First-principles data

DFT (PBEsol) predicts that a neutral Te vacancy in HgCdSeTe (R3m) (28-atom cell, from the pure elements) has an E_f of 1.74 eV.

MVS predicts that a neutral In antisite on the Ga site (site 3 of 3) in tetragonal InGa₅P₆ (P4̄m2) (24-atom cell) has a theoretical largest energy gap near the Fermi level of 1.949 eV and a theoretical gap between the highest occupied and lowest unoccupied levels of 1.949 eV.

DFT (PBEsol) predicts that rhombohedral InAl₂B₂As₅ (R3m) has a bulk modulus B of 79 GPa.

DFT (PBEsol) predicts that triclinic Na₂ZrGe₂SO₆ (P1) (close pair) (remark: doubtful: the reference from which the result counts may be unsound) has a defect–defect interaction energy (negative if attractive) of 0.197 eV.

PBEsol+D3 predicts that the (100) surface of CaAl4 (I4/mmm) (6.4 Å film) has a density of states N(E) averaged over approximately E_F ± 0.2 eV of 0.539 states/eV per atom.

DFT (PBEsol) predicts that InNiO3 (Pnma) (remark: doubtful) has a min. optical phonon freq. at Γ (imag. as negative) of 70.60 cm^-1.

PBEsol+DMFT predicts that tetragonal CaVF₄ (I4₁md) has a long-time d-shell moment in the paramagnet (maximum over sites) of 2.980 μB and a maximum instantaneous local moment of a d shell of 3.010 μB.

MACE-MPA-0 (machine-learned potential) predicts that rhombohedral MgHfSn₂ (R3̄m) has a formation energy per atom of -0.17 eV per atom.

DFT (PBEsol) predicts that the trigonal In₃GaPAs₃(112̄0) surface (P3m1) (8.4 Å film) has an electron affinity of 3.94 eV.

r2SCAN meta-GGA gives Sn substituting for Si in tetragonal Y₂Pd₅Si₂ (P4/mmm) (1 in 8) a density of states N(E) averaged over approximately E_F ± 0.4 eV of 0.330 states/eV per atom.

TASK gives orthorhombic Hf₂VRh₅ (Pbam) a density of states N(E) averaged over approximately E_F ± 0.4 eV of 0.603 states/eV per atom.

r2SCAN meta-GGA gives a neutral Pt vacancy (site 2 of 3) in IrPt3Ge4 (Pm) (32-atom cell) a mean radial displacement of the defect's first coordination shell (positive outward) of -0.068 Å and a max. displacement of host atoms of 0.159 Å.

r2SCAN+D3(BJ)-ATM gives the tetragonal Al₂PAs(110) surface (I4̄2d) (7.9 Å film) (remark: doubtful: it includes the strain energy of another functional's geometry) a γ_surf of 1.05 J m-2.

rVV10 predicts that an atomically thin sheet of trigonal MnSeF (P3m1) (3 layers) has an energy of cleavage of 0.36 J m-2.

DFT-LDA predicts that Zr5Pb3As (P63/mcm) has a density of states N(E) averaged over approximately E_F ± 0.4 eV of 0.528 states/eV per atom.

TASK gives a neutral Zn vacancy (14-fold site) in RhAu2Zn3 (P4/mmm) (24-atom cell) a density of states N(E) averaged over approximately E_F ± 0.4 eV of 0.266 states/eV per atom.